Calculated properties

Calculations on Zr4CAs2N in P-3m1 with r2SCAN yield a Zr 4d contribution to N(EF) in states per eV per Zr atom of 0.59, a C 2p contribution to N(EF) in states per eV per C atom of 0.092, an As 4s contribution to N(EF) in states per eV per As atom of 0.009, an As 4p contribution to N(EF) in states per eV per As atom of 0.16 and a N 2p contribution to N(EF) in states per eV per N atom of 0.047. Calculations on lanthanum niobium nitride (La2NbN3) in C2/c, no. 15 with r2SCAN yield a La 5d contribution to N(EF) in states per eV per La atom of 0.26, a La 4f contribution to N(EF) in states per eV per La atom of 0.053, a Nb 4d contribution to N(EF) in states per eV per Nb atom of 0.29 and a N 2p contribution to N(EF) in states per eV per N atom of 0.052. Calculations on YSc5Al6 intermetallic in Immm, no. 71 with r2SCAN yield an Y 4d contribution to N(EF) in states per eV per Y atom of 0.44, a Sc 3d contribution to N(EF) in states per eV per Sc atom of 0.52 and an Al 3p contribution to N(EF) in states per eV per Al atom of 0.097. With r2SCAN, we obtain for K2Tl(CO3)2 in C2/m, no. 12 a Tl 6s contribution to N(EF) in states per eV per Tl atom of 0.37, a Tl 6p contribution to N(EF) in states per eV per Tl atom of 0.015, a C 2p contribution to N(EF) in states per eV per C atom of 0.012 and an O 2p contribution to N(EF) in states per eV per O atom of 0.077. Calculations on AuSbTe in P3m1, no. 156 with r2SCAN+rVV10 yield an Au 5d contribution to N(EF) in states per eV per Au atom of 0.11, a Sb 5s contribution to N(EF) in states per eV per Sb atom of 0.048, a Sb 5p contribution to N(EF) in states per eV per Sb atom of 0.48, a Te 5s contribution to N(EF) in states per eV per Te atom of 0.026 and a Te 5p contribution to N(EF) in states per eV per Te atom of 0.34. Calculations on La2YRh in Cmcm with r2SCAN yield a La 5d contribution to N(EF) in states per eV per La atom of 1.00, a La 4f contribution to N(EF) in states per eV per La atom of 0.092, an Y 4d contribution to N(EF) in states per eV per Y atom of 0.93 and a Rh 4d contribution to N(EF) in states per eV per Rh atom of 0.28. Calculations on CaPdPtGa2 intermetallic in I-4m2, no. 119 with r2SCAN yield a Ca 3d contribution to N(EF) in states per eV per Ca atom of 0.34, a Pd 4d contribution to N(EF) in states per eV per Pd atom of 0.36, a Pt 5d contribution to N(EF) in states per eV per Pt atom of 0.37, a Ga 4s contribution to N(EF) in states per eV per Ga atom of 0.049 and a Ga 4p contribution to N(EF) in states per eV per Ga atom of 0.47. With r2SCAN, we obtain for BaNi2Ir intermetallic in R-3m, no. 166 a Ba 5d contribution to N(EF) in states per eV per Ba atom of 0.11, a Ni 3d contribution to N(EF) in states per eV per Ni atom of 1.40 and an Ir 5d contribution to N(EF) in states per eV per Ir atom of 1.88. Calculations on CaCu2In5 intermetallic in Immm, no. 71 with r2SCAN yield a Ca 3d contribution to N(EF) in states per eV per Ca atom of 0.22, a Cu 3d contribution to N(EF) in states per eV per Cu atom of 0.059, an In 5s contribution to N(EF) in states per eV per In atom of 0.067 and an In 5p contribution to N(EF) in states per eV per In atom of 0.23. With r2SCAN, we obtain for Mg3RhCu in Cmcm a Rh 4d contribution to N(EF) in states per eV per Rh atom of 0.50 and a Cu 3d contribution to N(EF) in states per eV per Cu atom of 0.082. Calculations on palladium tin arsenide (Pd8Sn2As) in P4/mmm, no. 123 with r2SCAN yield a Pd 4d contribution to N(EF) in states per eV per Pd atom of 0.31, a Sn 5s contribution to N(EF) in states per eV per Sn atom of 0.035, a Sn 5p contribution to N(EF) in states per eV per Sn atom of 0.45, an As 4s contribution to N(EF) in states per eV per As atom of 0.14 and an As 4p contribution to N(EF) in states per eV per As atom of 0.44. With r2SCAN+rVV10, we obtain for lanthanum bismuth telluride (La3BiTe2) in Cmmm, no. 65 a La 5d contribution to N(EF) in states per eV per La atom of 0.74, a La 4f contribution to N(EF) in states per eV per La atom of 0.17, a Bi 6s contribution to N(EF) in states per eV per Bi atom of 0.004, a Bi 6p contribution to N(EF) in states per eV per Bi atom of 0.095, a Te 5s contribution to N(EF) in states per eV per Te atom of 0.003 and a Te 5p contribution to N(EF) in states per eV per Te atom of 0.060. With r2SCAN, we obtain for TiNb2Ga4 intermetallic in I4/mmm, no. 139 a Ti 3d contribution to N(EF) in states per eV per Ti atom of 0.56, a Nb 4d contribution to N(EF) in states per eV per Nb atom of 0.34, a Ga 4s contribution to N(EF) in states per eV per Ga atom of 0.009 and a Ga 4p contribution to N(EF) in states per eV per Ga atom of 0.045. With r2SCAN, we obtain for RhAuBi2 in P-3m1 a Rh 4d contribution to N(EF) in states per eV per Rh atom of 0.70, an Au 5d contribution to N(EF) in states per eV per Au atom of 0.18, a Bi 6s contribution to N(EF) in states per eV per Bi atom of 0.054 and a Bi 6p contribution to N(EF) in states per eV per Bi atom of 0.56. Calculations on Y3ScGa2 intermetallic in Ibam, no. 72 with r2SCAN yield an Y 4d contribution to N(EF) in states per eV per Y atom of 0.61, a Sc 3d contribution to N(EF) in states per eV per Sc atom of 0.47, a Ga 4s contribution to N(EF) in states per eV per Ga atom of 0.007 and a Ga 4p contribution to N(EF) in states per eV per Ga atom of 0.28. With r2SCAN, we obtain for MgIn2Ga6 intermetallic in P6/mmm, no. 191 an In 5s contribution to N(EF) in states per eV per In atom of 0.19, an In 5p contribution to N(EF) in states per eV per In atom of 0.21, a Ga 4s contribution to N(EF) in states per eV per Ga atom of 0.050 and a Ga 4p contribution to N(EF) in states per eV per Ga atom of 0.28.